{"formula": "CaRu2O6", "sg": "Pnma", "case": "99Ru Mössbauer spectrum", "xc": "DFT-r2SCAN", "isomer shift at Ru nuclei with respect to a metallic Ru absorber [mm/s]": 0.05, "quadrupolar coupling constant at the Ru nucleus [mm/s]": -0.13, "ruthenium electric field gradient (Vzz) [×10²¹ V/m²]": -1.73, "quadrupole asymmetry parameter for ruthenium": 0.33}
{"formula": "rhombohedral Sb8S3", "sg": "R-3m", "xc": "r²SCAN+rVV10", "average Sb Bader charge [e]": 0.32, "average S Bader charge [e]": -0.86}